Computed values

formula & symmetry & system & method & remark & result \\
\hline
one C atom on free-standing monolayer 1H-WS$_{2}$ with two S vacancies, one in each face and as close as they can be & - & at the transition state for permeation & r²SCAN+rVV10 & bonds of the sheet break open & net spin moment 0.00 μB \\
4H-SiC & P63mc & S on C's site next to interstitial O, 4H polytype, charge +1, spin 1/2, on the quasi-cubic site of C, about C1 symmetry, nucleus: Si with 1 O at 1.78 Å and 4 C at 1.90 to 1.95 Å, 1.9 Å from the atom with the most spin & DD-PBE0 on HSE06 geometries & this charge is never the stable one & net spin on the atom (in its Voronoi cell) -0.007 electrons \\
amorphous 10:1:1 indium-gallium-zinc oxide & - & hydroxyl's O at interstitial H (charge -1; with two electrons trapped on metals) & r²SCAN ΔSCF & a learned potential made the glass; without the cell's charged background, about 0.2 eV higher per unit of positive charge; most sites may ionize in a larger cell; some sites aren't minima in HSE06; most sites include a lasting rearrangement of the glass; most sites are probably less stable than at charge +1 & core-level O 1s binding-energy shift (relative to its element's mean in the defect-free film, mean over the 10 sites where it's bonded to 3 In) 1.43 eV \\
a single Pd adatom on Si(100)-(2×1), with one H on each dimer atom & - & - & transition-state theory on rev-vdW-DF2 with r²SCAN+rVV10's prefactor & the same calculation in r2SCAN+rVV10 missed its lab check on barriers; the adatom is metastable, as it's lower once it enters or rearranges the surface & rate per path of hopping in the second easiest direction (25 °C) 4200 s⁻¹; rate per path of hopping in the second easiest direction (100 °C) 250000 s⁻¹; rate per path of hopping in the second easiest direction (250 °C) 2.6e+07 s⁻¹; rate per path of hopping in the second easiest direction (400 °C) 3.5e+08 s⁻¹ \\
ligand-exchange equilibrium [Ge(OH)$_{5}$]⁻ + C$_{9}$H$_{7}$NO ⇌ [Ge(C$_{9}$H$_{6}$NO)(OH)$_{4}$]⁻ + H$_{2}$O in water & - & ligand, in any protonation state: 8-hydroxyquinolinate & ωB97M-V/SMD//B3LYP-D4 with no outer waters & not checked against measurements, and ωB97M-V/SMD's mean absolute error on binding constants is 9.3 log units & log10 of the equilibrium constant at 25 °C 2.7; standard Gibbs energy of reaction at 25 °C -15.5 kJ/mol \\
LaCl$_{3}$ (10-10) & - & reaction La* + Cl* + H(Me2amd)(g) → La(Me2amd)* + HCl(g) (Me2amd = N,N'-dimethylacetamidinate) at a top La atom (originally bonded to 8 Cl), 1.96 nm² slab cell & HSE06-D3(BJ)//r²SCAN+rVV10 & not checked against measurements & reaction energy of the ligand's uptake 0.52 eV \\
monoclinic ZrO$_{2}$ & - & complex formed by magnesium at the zirconium position and chlorine at the oxygen position, charge -2, spin 1/2, on the O site with 3 Zr at a mean 2.09 Å, about C1 symmetry, nucleus: Zr with 7 O at 2.04 to 2.30 Å, 5.63 Å from the atom with the most spin & DD-PBE0 on HSE06 geometries & hardly checked against measurements for such a metal; much of the isotropic part may be the PAW potential's error; the isotropic part is numerically unsure by about 3 MHz; the orbital term is left out, and may be large; the isotropic part lacks core polarization & isotropic ⁹¹Zr hyperfine coupling a -6.36 MHz \\
RuCl2(CO)3 adsorbed on Ru/Si-terminated CsCl-type RuSi(110) precovered with 3.1 N(CH3)2 per nm² & - & slab cell with a surface area of 0.97 nm² & optB88-vdW//rev-vdW-DF2 & the same calculation in rev-vdW-DF2 missed its lab check on clean surfaces; the surface itself rearranges & adsorption energy (negative if bound) -3.24 eV; change in adsorption energy from the clean surface (positive if weaker) -0.14 eV \\
CH3NCH2 adsorbed on Si-terminated MnP-type RhSi(011) (axes b < a < c) precovered with 12.6 Si per nm² & - & 1.58 nm² cell & rev-vdW-DF2 & this method missed its lab check on clean surfaces; the surface itself rearranges; the search may have missed a lower arrangement of the layer & adsorption energy (negative if bound) -2.18 eV; change in adsorption energy from the clean surface (positive if weaker) -0.70 eV \\
MoP & P-6m2 & free-standing 0.65 nm thick (11-20) film, 4 atomic layers, with 5.6 N atoms/nm² adsorbed in an ordered layer on the top face & PBEsol on rescaled r²SCAN geometries & functionals differ widely on its moments & largest atomic magnetic moment 0.11 μB; lowest atomic magnetic moment (negative if opposed to the largest) -0.01 μB; net sum of the atomic magnetic moments (per 9-atom cell) 0.14 μB \\
amorphous SiO2 with 4.1 OH per nm² & - & etch step (*O)2SiF2 + HCl(g) + NH3(g) → (*O)SiClF2 + *OH + NH3(g) (HCl breaking the Si-O back bond, with NH3 as the proton's relay; once the site has reacted with 1 HF), at the Si that starts bonded to F at 1.57, F at 1.58, O at 1.60 and O at 1.61 Å, whose 1.61 Å bond breaks, 1.45 nm² cell & rev-vdW-DF2//r²SCAN+rVV10 & r2SCAN+rVV10 missed its lab check on barriers; a higher saddle may lie on the way; a proton is already shared or passed in the adsorbed state; one patch of a glass that a learned potential made; one site of one small amorphous model; the saddle covers only a later part of the step; the surface is metastable, as it has a lower form & activation barrier (from the adsorbed state) 1.35 eV; overall barrier (largest rise from any state to a later one, desorption included) 1.93 eV \\
Ru(0001) fully covered with fcc-site H & - & C atom (in C8H25N4Ti, which has no bond to the surface; bonded to 3 H and N; one of 8 alike) of reacted Ti(NMe2)4 (turned into C8H25N4Ti (with H from the slab, with no bond to the surface)), 0.99 nm⁻² coverage & RPBE ΔSCF on r²SCAN+rVV10 geometries & not checked against measurements; other products may be lower; the hole is probably overscreened in this small cell; a charge-transfer final state, so the main line may lie higher & core-level C 1s binding-energy shift (relative to C bonded to 3 H and N in gaseous Ti(NMe2)4, a mean over 8 such atoms, after adding the adsorbate-free surface's work function) 0.87 eV \\